Calculated properties

When Cd4ZnS4Te (space group R3m) is calculated with GGA-PBEsol, the shear modulus (Hill average) is 16.73 GPa, the Young's modulus (Hill average) is 45.72 GPa, the elastic constant C11 is 82.02 GPa, the elastic constant C12 is 44.09 GPa, the elastic constant C13 is 40.69 GPa and the elastic constant C33 is 99.89 GPa.
When FeNi5 (space group Pmmm) is calculated with PET-OMat-S (machine-learned potential), the shear modulus (Hill average) is 91.58 GPa, the Young's modulus (Hill average) is 235.5 GPa, the Poisson's ratio (Hill average) is 0.286, the longitudinal speed of sound in a polycrystal is 5.871 km/s, the transverse speed of sound in a polycrystal is 3.215 km/s and the elastic Debye temperature is 481.2 K.
We ran MACE-MPA-0+D3(BJ) (machine-learned potential) on ZnSiO₃ (space group R3m) and found that its shear modulus (Hill average) is 63.40 GPa, its Young's modulus (Hill average) is 171.4 GPa, its elastic constant C11 is 247.2 GPa, its elastic constant C12 is 182.6 GPa, its elastic constant C13 is 117.4 GPa and its elastic constant C33 is 415.6 GPa.
We ran MACE-MPA-0 (machine-learned potential) on ScSnO₂ (space group R3̄m) and found that its shear modulus (Hill average) is 49.12 GPa, its Young's modulus (Hill average) is 127.6 GPa, its elastic constant C11 is 193.2 GPa, its elastic constant C12 is 66.28 GPa, its elastic constant C13 is 44.16 GPa and its elastic constant C33 is 260.8 GPa.
We ran GGA-PBEsol on CdS (space group P4₂/mnm) and found that its shear modulus (Hill average) is 10.76 GPa, its Young's modulus (Hill average) is 30.34 GPa, its elastic constant C11 is 58.77 GPa, its elastic constant C12 is 51.88 GPa, its elastic constant C13 is 50.35 GPa and its elastic constant C33 is 98.04 GPa. When CdS (P63mc) is measured, the Young's modulus is 45 GPa. When CdS (hexagonal, P63mc) is measured, the shear modulus is 15 GPa (293 K, polycrystal average from single-crystal data).
When Mg₅In₆Al (space group Immm) is calculated with PET-OMAD-S (machine-learned potential), the shear modulus (Hill average) is 12.37 GPa, the Young's modulus (Hill average) is 33.88 GPa, the Poisson's ratio (Hill average) is 0.369, the longitudinal speed of sound in a polycrystal is 3.382 km/s, the transverse speed of sound in a polycrystal is 1.539 km/s and the elastic Debye temperature is 183.8 K.
When VMoSiGe₃ (space group Cm) is calculated with PET-OMat-S (machine-learned potential), the shear modulus (Hill average) is 117.1 GPa, the Young's modulus (Hill average) is 279.3 GPa, the highest zone-centre vibration of the computed cell is 308.4 cm⁻¹, the energy of mixing from VMoGe4 and VMoSi4 in the Cmme structure is 27.48 meV/atom, the Poisson's ratio (Hill average) is 0.193 and the longitudinal speed of sound in a polycrystal is 6.440 km/s.
We ran PET-OMat-S (machine-learned potential) on K₂CdGeSe₃S (space group Cm) and found that its shear modulus (Hill average) is 10.13 GPa, its Young's modulus (Hill average) is 25.96 GPa, its highest zone-centre vibration of the computed cell is 338.9 cm⁻¹, its energy of mixing from K2CdGeSe4 and K2CdGeS4 in the I-42m structure is 2.582 meV/atom, its Poisson's ratio (Hill average) is 0.281 and its longitudinal speed of sound in a polycrystal is 2.924 km/s.
When Ta3NbCo12 (space group Im-3m) is calculated with MACE-MPA-0 (machine-learned potential), the shear modulus (Hill average) is 115.7 GPa, the Young's modulus (Hill average) is 299.1 GPa, the highest zone-centre vibration of the computed cell is 259.9 cm⁻¹, the energy of mixing from TaCo3 and NbCo3 in the Pm-3m structure is -1.900 meV/atom, the Poisson's ratio (Hill average) is 0.292 and the longitudinal speed of sound in a polycrystal is 5.869 km/s.
When LaRhSi₂ (space group P2₁/m) is calculated with PET-OMat-S (machine-learned potential), the shear modulus (Hill average) is 47.58 GPa, the Young's modulus (Hill average) is 124.5 GPa, the Poisson's ratio (Hill average) is 0.308, the longitudinal speed of sound in a polycrystal is 5.173 km/s, the transverse speed of sound in a polycrystal is 2.724 km/s and the elastic Debye temperature is 338.1 K.
We ran GGA-PBEsol on CaSc₂Pd₂ (space group P4/mbm) and found that its shear modulus (Hill average) is 19.41 GPa, its Young's modulus (Hill average) is 53.76 GPa, its elastic constant C11 is 102.2 GPa, its elastic constant C12 is 77.81 GPa, its elastic constant C13 is 62.55 GPa and its elastic constant C33 is 94.50 GPa.
When YbHCl (space group P4/nmm) is calculated with r²SCAN, the shear modulus (Hill average) is 31.72 GPa, the Young's modulus (Hill average) is 78.38 GPa, the elastic constant C11 is 105.7 GPa, the elastic constant C12 is 29.55 GPa, the elastic constant C13 is 37.79 GPa and the elastic constant C33 is 49.86 GPa.
We ran PET-OMat-S (machine-learned potential) on Al₅Ga₃P₄As₄ (space group P1) and found that its shear modulus (Hill average) is 22.66 GPa, its Young's modulus (Hill average) is 62.08 GPa, its highest zone-centre vibration of the computed cell is 333.8 cm⁻¹, its energy of mixing from Al2PAs and Ga2PAs in the C2/m structure is 12.20 meV/atom, its Poisson's ratio (Hill average) is 0.370 and its longitudinal speed of sound in a polycrystal is 4.957 km/s.
When Cd₃InGaO₆ (space group R3m) is calculated with GGA-PBEsol, the shear modulus (Hill average) is 25.75 GPa, the Young's modulus (Hill average) is 72.50 GPa, the elastic constant C11 is 160.4 GPa, the elastic constant C12 is 108.6 GPa and the elastic constant C13 is 109.2 GPa.
We ran PET-OMat-S (machine-learned potential) on ZrCu4Al (space group F-43m) and found that its shear modulus (Hill average) is 30.89 GPa, its Young's modulus (Hill average) is 85.87 GPa, its elastic constant C11 is 145.9 GPa, its elastic constant C12 is 121.8 GPa, its elastic constant C44 is 56.81 GPa and its Poisson's ratio (Hill average) is 0.390.
When Hf₂ZrSiC₄ (space group P3m1) is calculated with PET-OMat-S (machine-learned potential), the shear modulus (Hill average) is 46.12 GPa, the Young's modulus (Hill average) is 125.6 GPa, the elastic constant C11 is 218.2 GPa, the elastic constant C12 is 135.4 GPa, the elastic constant C13 is 114.5 GPa and the elastic constant C33 is 203.1 GPa.